Computed values

BaZn7O8 (#156) / HSE06 / average electron effective mass 0.26 mₑ
lithium tetrathioantimonate (#139) / PBEsol / mean atomic volume 17 Å^3/atom